1. Au<sub>2</sub>Cu [I4/mmm], silver-on-gold substitution, 1-in-18 replacement: r²SCAN ΔE<sub>sub</sub> 0.03 eV
2. BaCu<sub>2</sub>Si [R-3m], nickel-on-copper substitution, 1-in-16 replacement: MS-B86bl (remark: doubtful: it includes the strain energy of another functional's geometry) ΔE<sub>sub</sub> -0.32 eV
3. Ti<sub>3</sub>IrO [Cmcm], ruthenium-on-iridium substitution, 1-in-6 replacement: HSE ΔE<sub>sub</sub> 0.63 eV
4. Cs<sub>2</sub>AgAuTe<sub>2</sub> [P-6m2], barium-on-cesium substitution, 1-in-8 replacement: LAK (remark: doubtful: it includes the strain energy of another functional's geometry) ΔE<sub>sub</sub> -0.17 eV
5. MnBiVO<sub>5</sub> [P1], copper-on-manganese substitution, 1-in-4 replacement: r²SCAN+rVV10 (remark: doubtful: it includes the strain energy of another functional's geometry) ΔE<sub>sub</sub> 3.05 eV
6. rock-salt PbSe [Fm-3m], Te substituting for Pb, 1 in 16: PET-OMat-S (machine-learned potential) ΔE<sub>sub</sub> 1.93 eV
7. Hf<sub>2</sub>Ru<sub>6</sub>B [Fm-3m], gallium-on-boron substitution, 1-in-4 replacement: HSE ΔE<sub>sub</sub> 3.11 eV
8. CaRu<sub>2</sub>P<sub>2</sub> [I4/mmm], magnesium-on-calcium substitution, 1-in-5 replacement: PET-OMat-S (machine-learned potential) ΔE<sub>sub</sub> 1.32 eV
9. GaAl<sub>3</sub>Sb<sub>4</sub> [I-42m], tin-on-antimony substitution, 1-in-20 replacement: GGA-PBEsol (remark: doubtful) ΔE<sub>sub</sub> 0.91 eV
10. Al<sub>8</sub>PAs<sub>6</sub>Sb [Pmm2], tin-on-antimony substitution, 1-in-4 replacement: PET-OMat-S (machine-learned potential) ΔE<sub>sub</sub> 1.35 eV
11. LaCoC [P4<sub>2</sub>/mmc], strontium-on-lanthanum substitution, 1-in-8 replacement: r²SCAN ΔE<sub>sub</sub> 1.33 eV
12. La2Rh4AgAs3 [C222], Cu substituting for Rh (site 2 of 3), 1 in 12: PET-OMat-S (machine-learned potential) ΔE<sub>sub</sub> 0.95 eV
13. RbBeI<sub>3</sub> [C2/m], tellurium-on-iodine substitution (3-fold site), 1-in-18 replacement: HSE ΔE<sub>sub</sub> 1.67 eV
14. Fe<sub>3</sub>ZnC [Pm-3m], gold-on-zinc substitution, 1-in-8 replacement: MS1 (remark: doubtful: it includes the strain energy of another functional's geometry) ΔE<sub>sub</sub> 0.04 eV
15. Zr3Ru4Ga [R-3m], Si substituting for Ga, 1 in 4: r²SCAN ΔE<sub>sub</sub> -0.31 eV
16. Ca<sub>2</sub>AsH [Cmcm], bismuth-on-calcium substitution (12-fold site), 1-in-16 replacement: GGA-PBEsol ΔE<sub>sub</sub> 2.61 eV